DFT results

When cadmium at the indium position (site 3 of 3) in orthorhombic In3N2P (space group Cmc21, #36) (sublattice concentration 1/12) is calculated with PET-MAD-S 1.6 (machine-learned potential), the substitution energy E_sub is 1.14 eV. We ran HLE16 on a neutral arsenic monovacancy (site 4 of 7) in rhombohedral Al6BAs7 (space group R3m, #160) (periodic cell with 56 atoms) and found that its maximum site-projected spin moment is 0.105 Bohr magnetons. We ran GGA-PBEsol on orthorhombic Ir4Sn3Pb (space group Imm2, #44) and found that its DOS near E_F (about ±0.4 eV) is 0.452 states/eV per atom and its IrSn–IrPb mixing energy (P63/mmc endmembers as reference) is 1.714 meV/atom. When the (010) surface of Pb2FeBiO6 (space group C2/m) (11.3 Å film) is calculated with r2SCAN+rVV10 (remark: not the ground state), the valence band maximum below the vacuum level is 5.82 eV. We ran HSE on cadmium at the palladium position (site 3 of 3) in orthorhombic PtPd5GeSi2 (space group Amm2, #38) (sublattice concentration 1/20) (remark: doubtful: it includes the strain energy of another functional's geometry) and found that its substitution energy E_sub is 1.32 eV. When antimony at the tellurium position (site 1 of 4) in trigonal TaMoSe2Te2 (space group P3m1, #156) (sublattice concentration 1/12) is calculated with rVV10, the substitution energy E_sub is 1.06 eV. When trigonal Mg2CdHgTe4(11-20) (space group P3m1, #156) (6.9 Å thick) is calculated with r2SCAN+D3(BJ)+SOC (remark: doubtful: it includes the strain energy of another functional's geometry), the surface energy is 0.38 J/m2. When orthorhombic CaAg2GeS4 (space group I222, #23) is calculated with EV93, the 50th-percentile optical transition energy is 5.777 eV. When germanium at the arsenic position in triclinic CuCo2As2O8 (space group P-1, #2) (sublattice concentration 1/8) is calculated with HSE (remark: doubtful), the theoretical largest gap near E_F is 1.105 eV. We ran HSE on neutral carbon at an interstitial site in tetragonal LaPdGa5 (space group P4/mmm, #123) (periodic cell with 28 atoms) and found that its DOS near E_F (about ±0.4 eV) is 0.288 states/eV per atom. When bromine at the arsenic position in NiAs-type AlAs (sublattice concentration 1/24) is calculated with GGA-PBEsol, the substitution energy E_sub is -0.59 eV. When selenium at the chlorine position in rhombohedral CsICl6 (space group R-3m, #166) (sublattice concentration 1/24) is calculated with DFT-LDA (remark: doubtful), the net magnetic moment of the simulation cell (spin only) is 0.000 Bohr magnetons and the maximum site-projected spin moment is 0.000 Bohr magnetons. When lithium at the sodium position in cubic NaO3Cl (sublattice concentration 1/8) is calculated with HSE (remark: doubtful: it includes the strain energy of another functional's geometry), the substitution energy E_sub is 0.13 eV. We ran r²SCAN on P substituting for In in AgInSe2 (space group R-3m) (1 in 7) and found that its substitution energy E_sub is 1.84 eV. When FeCu2Al2In2 (space group F222) is calculated with r²SCAN, the DOS near E_F (about ±0.4 eV) is 0.296 states/eV per atom, the spin polarization near E_F is -28.27 % and the maximum site-projected spin moment is 1.970 Bohr magnetons. We ran DFT-LDA on tetragonal Mg4Au5Al(110) (space group P4/mmm, #123) (9.2 Å thick) and found that its E_vac − E_F is 4.20 eV. When thallium at the tin position (site 2 of 5) in monoclinic Sn5Ge7 (space group Cm, #8) (sublattice concentration 1/10) is calculated with r2SCAN+SOC, the DOS near E_F (about ±0.4 eV) is 0.145 states/eV per atom. We ran r²SCAN on orthorhombic FeCo4Pd2Pt3 (space group Pmm2, #25) and found that its magnetic moment per atom is 1.31 Bohr magnetons per atom. We ran r2SCAN+SOC on tetragonal MoIr2 (space group I41/amd, #141) and found that its theoretical E_g is 0.00 eV. When the (110) surface of TaCu2Zn3 (space group P4/mmm) (6.0 Å film) is calculated with PET-MAD-S 1.6 (machine-learned potential), the surface energy is 1.81 J/m2. We ran HSE on a neutral niobium monovacancy (8-fold site) in tetragonal Nb3Ru5B2 (space group P4/mbm, #127) (periodic cell with 40 atoms) and found that its DOS near E_F (about ±0.4 eV) is 0.302 states/eV per atom. We ran r²SCAN on trigonal Ni6Cu3Sn2Sb (space group P-3m1, #164) and found that its lattice parameter a is 4.189 Å, its lattice constant c is 10.24 Å, its density ρ is 9.626 g/cm3, its mean nearest-neighbour distance is 2.542 Å and its separation of the closest pair of atoms is 2.528 Å. We ran HISS on the (110) surface of V4W3Cr (space group P4/mmm) (6.4 Å film) and found that its DOS near E_F (about ±0.2 eV) is 0.712 states/eV per atom. We ran HSE on a neutral Na-on-Ag antisite in NaAgF2 (space group P63/mmc) (32-atom cell) and found that its theoretical largest gap near E_F is 3.449 eV and its theoretical energy gap between occupied and unoccupied states is 3.449 eV.